When rhombohedral Na₂ZnSnCl₆ [R3] is calculated with r2SCANh, the calculated E_gap is 3.82 eV.

We ran HSE06 on thortveitite-type In₂Si₂O₇ (-1.6% [010] uniaxial strain) and found that its calculated E_gap is 4.75 eV.

We ran r2SCAN on rhombohedral Ba₃Sc₄O₉ [R-3] and found that its cell parameter a is 5.791 Å, its c lattice constant is 23.80 Å, its crystallographic density Dx is 5.302 g cm⁻³ and its average nearest-neighbor distance ⟨dNN⟩ is 2.195 Å.

We ran MACE-MPA-0 (machine-learned potential) on cubic ZrCr₂Mn [F-43m] and found that its VRH shear modulus G is 41.59 GPa, its aggregate Young's modulus Y (VRH) is 113.0 GPa, its elastic stiffness coefficient c11 is 246.9 GPa, its elastic stiffness coefficient c12 is 75.84 GPa, its elastic stiffness coefficient c44 is 24.49 GPa and its ν_VRH is 0.358.

We ran SevenNet-l3i5+D3(BJ) (machine-learned potential) on monoclinic La₃NOS₂ [C2/m] and found that its B0 is 62 GPa.

When Sn5SSe3Te [R3m] (-1.5% uniaxial strain along [0001]) is calculated with SevenNet-l3i5 (machine-learned potential) (remark: without LO-TO splitting), the highest optical phonon frequency at Γ is 185 1/cm.

We ran HSE06 on monoclinic Sr₃Ga₂As₄ [C2/m] (same cell size and shape as Sr₃In₂As₄) (remark: doubtful) and found that its calculated E_gap is 0.47 eV.

When rhombohedral TeS₂ [R-3m] (+1.2% [11-20] uniaxial strain) is calculated with HSE06+D3, the c lattice constant is 18.40 Å, the crystallographic density Dx is 4.178 g cm⁻³, the average nearest-neighbor distance ⟨dNN⟩ is 2.652 Å, the shortest S–neighbor distance in the first coordination shell is 2.652 Å, the longest S bond length in the first coordination shell is 2.659 Å and the mean transverse normal strain is -0.309 %.

When gamma-SeO₂ is calculated with r2SCAN+D3(BJ) (remark: without LO-TO splitting), the highest optical phonon frequency at Γ is 940 1/cm.

We ran rev-vdW-DF2 on tetragonal TaNiTi₂ [P4/mmm] and found that its calculated E_gap is 0.00 eV.

We ran r2SCAN on monoclinic ZnHgSe₂ [Cm] and found that its hole effective mass mh* harmonically averaged over directions is 0.111 mₑ and its largest normal-mode wavenumber at the simulation cell's Brillouin-zone center is 212.1 1/cm.

We ran PBEsol+D3 on Al3PSb2 [Imm2] (+4.5% biaxial strain in the (001) plane, other dimensions held) and found that its calculated E_gap is 0.85 eV.

In experiments on unstrained MgSiO3 (enstatite, Pbca), the band gap is 8.8 eV (300 K, normal-incidence specular reflectance). We ran HSE06 on HP-clinoenstatite MgSiO₃ (-2.25% biaxial strain in (001), no Poisson relaxation) and found that its calculated minimum vertical band gap is 7.004 eV, its energy relative to the unstrained structure is 9.381 meV atom⁻¹ and its half-trace of the in-plane stress tensor (compression negative) is -6.991 GPa.

We ran PET-OMat-S (machine-learned potential) on trigonal Zn₄SSe₃ [P3m1] (at 1.5 gigapascals) and found that its lowest ω_opt(Γ) (< 0 if imaginary) is 43.54 1/cm.

We ran r2SCAN on tetragonal Cu₄Ag₄Ge [I4/mmm] and found that its lowest ω_opt(Γ) (< 0 if imaginary) is 57.99 1/cm.

When Ca2AgCuAs2 [P-6m2] is calculated with rSCAN, the calculated E_gap is 0.22 eV.